Relaxed structures from a DFT study of B on Mg's site in MgZnSe2 (P-4m2)

They can include metastable forms and reference structures, such as a clean host or a free molecule. Learned potentials proposed many of the starting structures, and made any amorphous part.

A periodic cell (BMg11Se24Zn12, charge -1), relaxed in HSE06:
48
Lattice="-4.0806 -8.1612 -5.8158 4.0806 -8.1612 5.8158 -8.1612 4.0806 5.8158" pbc="T T T"
Zn -6.143 -6.119 -2.946
Se -2.087 -4.077 -1.558
Se -2.035 -12.268 -1.544
Se -6.096 -8.157 -1.544
Se -1.998 -8.163 -1.453
Se -6.329 -4.138 -1.454
Mg -4.178 -4.077 -0.077
Mg -8.14 -8.167 -0.014
Mg -4.073 -8.184 0.02
Mg 0.038 -8.181 0.061
Mg -8.668 -4.086 0.266
B -11.036 -4.049 0.846
Se 0.079 -14.55 1.432
Se 0.014 -6.021 1.442
Se 0.145 -1.75 1.402
Se -0.053 -10.307 1.502
Se -4.149 -10.232 1.54
Se -4.069 -6.104 1.495
Se -4.056 -2.017 1.456
Se -8.079 -6.194 1.563
Se -8.059 -1.983 1.559
Zn -2.003 -6.101 2.849
Zn -1.975 -1.948 2.774
Zn -6.21 -10.251 2.943
Zn -2.092 -10.297 2.935
Zn 1.975 -10.114 2.94
Zn 2.004 -6.218 2.936
Zn -10.129 -6.092 2.914
Zn -6.062 -6.138 2.943
Zn -10.141 -2.095 2.877
Zn -6.035 -2.015 2.928
Se -2.04 -8.162 4.226
Se -1.991 -4.016 4.2
Se -6.101 -8.196 4.315
Se 2.139 -8.164 4.347
Se -6.094 -4.078 4.307
Se -6.108 0.043 4.297
Se -6.47 -12.245 4.359
Mg 0.047 -8.129 5.715
Mg -8.156 -8.307 5.801
Mg -4.039 -8.161 5.803
Mg -4.016 -4.07 5.78
Mg 0.009 -4.083 5.791
Mg -8.188 0.159 5.755
Se -4.137 -6.113 7.291
Se -0.06 -6.117 7.322
Se -4.119 -2.043 7.303
Zn -2.129 -6.069 8.726

A periodic cell (BMg11Se24Zn12, charge +1), relaxed in DD-RSH-CAM:
48
Lattice="-4.0806 -8.1612 -5.8158 4.0806 -8.1612 5.8158 -8.1612 4.0806 5.8158" pbc="T T T"
Zn -6.137 -6.203 -2.974
Se -2.067 -4.169 -1.559
Se -6.157 -4.15 -1.56
Se -2.054 -12.156 -1.513
Se -6.095 -8.176 -1.513
Se -2.041 -8.169 -1.475
Mg -4.093 -12.192 0.02
Mg -8.202 -4.111 -0.001
Mg -4.112 -4.13 -0.032
B 0.001 -0.004 0.003
Mg -4.087 -8.201 0.058
Se -0.012 -14.612 1.243
Se 0.008 -1.72 1.235
Se -8.126 -6.14 1.5
Se -4.045 -6.135 1.523
Se -8.137 -2.054 1.474
Se -4.084 -2.065 1.462
Se -4.121 -10.221 1.623
Se 0.054 -10.224 1.574
Se 0.09 -6.086 1.555
Zn -10.182 -6.033 2.839
Zn -10.197 -2.148 2.821
Zn -2.029 -1.963 2.808
Zn -2.017 -10.199 2.943
Zn -6.084 -6.117 2.926
Zn -1.988 -6.105 2.909
Zn -6.108 -2.062 2.903
Zn -6.183 -10.186 3.025
Se -1.981 -4.004 4.231
Se -1.924 -8.14 4.331
Se -6.105 -4.079 4.325
Se -6.112 -0.023 4.323
Se -6.082 -8.136 4.369
Se -6.45 -12.236 4.584
Se 2.369 -8.151 4.579
Mg -8.155 -8.184 5.811
Mg -3.995 -8.139 5.827
Mg -4.021 -4.051 5.772
Mg -8.177 0.023 5.782
Mg -4.061 -0.025 5.821
Mg 0.084 -8.118 5.898
Mg -8.13 -4.08 5.859
Se -4.067 -6.079 7.324
Se -0.078 -6.06 7.382
Se -4.051 -2.055 7.352
Zn -6.039 -6.134 8.799
Zn -2.132 -6.112 8.824
Zn -6.025 -2.01 8.814

A periodic cell (BMg11Se24Zn12, net moment 1 μB), relaxed in DD-RSH-CAM:
48
Lattice="-4.0806 -8.1612 -5.8158 4.0806 -8.1612 5.8158 -8.1612 4.0806 5.8158" pbc="T T T"
Zn -6.149 -6.205 -2.99
Se -6.152 -4.149 -1.561
Se -2.062 -4.073 -1.578
Se -2.067 -12.256 -1.526
Se -6.099 -8.172 -1.514
Se -2.028 -8.172 -1.45
Mg -4.094 -4.094 -0.054
Mg -0.023 -12.361 -0.027
Mg -8.136 -8.182 0.022
Mg -4.084 -8.202 0.049
Mg 0.026 -8.163 0.042
Mg -8.198 -4.107 0.025
B -11.401 -4.08 0.589
Se 0.103 -14.59 1.368
Se 0 -6.024 1.442
Se -4.069 -2.018 1.43
Se 0.138 -1.747 1.353
Se -0.044 -10.284 1.475
Se -8.117 -6.145 1.524
Se -4.084 -6.116 1.493
Se -8.106 -2.051 1.505
Se -4.184 -10.241 1.59
Zn -2.012 -1.946 2.787
Zn -2.071 -10.218 2.901
Zn 1.97 -10.084 2.942
Zn 1.977 -6.218 2.949
Zn -10.147 -6.1 2.927
Zn -6.091 -6.114 2.936
Zn -2.022 -6.099 2.866
Zn -10.152 -2.093 2.904
Zn -6.065 -2.045 2.9
Zn -6.244 -10.195 3.018
Se -1.993 -4.005 4.213
Se -2.053 -8.145 4.272
Se -6.094 -4.07 4.329
Se -6.095 -0.006 4.325
Se 2.143 -8.152 4.391
Se -6.108 -8.147 4.364
Se -6.361 -12.243 4.594
Mg 0.039 -8.114 5.732
Mg -8.182 0.12 5.743
Mg -4.043 -8.147 5.848
Mg -4.013 -4.055 5.787
Mg -0.016 -4.065 5.816
Se -4.115 -6.084 7.323
Se -0.091 -6.101 7.347
Se -4.115 -2.053 7.345
Zn -2.152 -6.117 8.795

A periodic cell (BMg11Se24Zn12, charge -1), relaxed in DD-RSH-CAM:
48
Lattice="-4.0806 -8.1612 -5.8158 4.0806 -8.1612 5.8158 -8.1612 4.0806 5.8158" pbc="T T T"
Zn -6.142 -6.121 -2.946
Se -2.035 -12.264 -1.528
Se -6.097 -8.158 -1.529
Se -2.087 -4.081 -1.543
Se -2 -8.163 -1.438
Se -6.329 -4.14 -1.439
Mg -4.179 -4.077 -0.076
Mg -8.14 -8.168 -0.015
Mg -4.074 -8.184 0.02
Mg 0.036 -8.18 0.062
Mg -8.665 -4.086 0.266
B -11.032 -4.051 0.849
Se 0.075 -14.553 1.415
Se 0.017 -6.02 1.429
Se -4.055 -2.019 1.443
Se 0.14 -1.75 1.384
Se -0.052 -10.308 1.488
Se -4.149 -10.231 1.527
Se -8.08 -6.196 1.548
Se -4.069 -6.104 1.48
Se -8.06 -1.98 1.543
Zn -2.003 -6.101 2.848
Zn -1.974 -1.946 2.774
Zn -6.209 -10.251 2.945
Zn -2.091 -10.297 2.936
Zn 1.978 -10.117 2.941
Zn 2.007 -6.215 2.936
Zn -10.132 -6.09 2.91
Zn -6.063 -6.137 2.942
Zn -10.144 -2.098 2.874
Zn -6.037 -2.017 2.927
Se -2.039 -8.161 4.241
Se -1.99 -4.015 4.213
Se -6.101 -8.195 4.329
Se -6.096 -4.078 4.323
Se -6.107 0.042 4.31
Se -6.472 -12.245 4.376
Se 2.133 -8.164 4.36
Mg 0.046 -8.131 5.718
Mg -8.155 -8.31 5.802
Mg -4.039 -8.158 5.802
Mg -4.016 -4.07 5.778
Mg 0.008 -4.082 5.791
Mg -8.186 0.16 5.755
Se -4.133 -6.111 7.277
Se -0.06 -6.117 7.309
Se -4.117 -2.044 7.288
Zn -2.127 -6.068 8.73

A periodic cell (BMg11Se24Zn12, net moment 1 μB), relaxed in r2SCAN+rVV10:
48
Lattice="-4.0806 -8.1612 -5.8158 4.0806 -8.1612 5.8158 -8.1612 4.0806 5.8158" pbc="T T T"
Zn -6.041 -6.059 -2.952
Zn -2.185 -6.088 -2.961
Se -2.062 -12.15 -1.544
Se -6.092 -8.123 -1.537
Se -2.057 -8.132 -1.499
Se -6.237 -4.068 -1.483
Se -2.069 -4.096 -1.505
Mg -4.096 -12.218 0.006
Mg -4.093 -8.214 0.048
Mg 0.002 -8.143 0.024
Mg -8.296 -4.098 0.05
Mg -4.138 -4.108 -0.019
Mg -0.029 -12.263 0.081
Se 0.011 -1.8 1.25
Se -0.041 -14.379 1.436
Se -8.145 -6.156 1.519
Se -4.061 -6.141 1.539
Se -4.11 -2.058 1.498
Se -8.218 -2.045 1.531
Se -4.147 -10.239 1.638
Se 0 -10.172 1.579
Se 0.089 -6.09 1.565
Zn -2.044 -1.915 2.804
Zn -6.105 -6.151 2.919
Zn -1.994 -6.09 2.896
Zn -10.192 -6.006 2.854
Zn -6.16 -2.078 2.885
Zn -6.222 -10.221 3.02
Zn -2.046 -10.188 2.956
Se -1.993 -3.987 4.198
Se -6.135 -8.166 4.343
Se -1.929 -8.117 4.312
Se -6.121 -4.108 4.289
Se -6.107 -0.048 4.273
Se -6.412 -12.378 4.431
Se 2.341 -8.258 4.433
B -8.161 3.234 5.222
Mg -4.024 -8.193 5.794
Mg -4.038 -4.083 5.758
Mg -8.149 0.042 5.783
Mg -4.059 -0.023 5.789
Mg 0.13 -8.149 5.86
Se -4.076 -6.132 7.29
Se -4.071 -2.065 7.334
Se -0.001 -6.093 7.354
Zn -6.082 -6.154 8.73
Zn -2.065 -6.179 8.704
Zn -6.028 -2.005 8.803
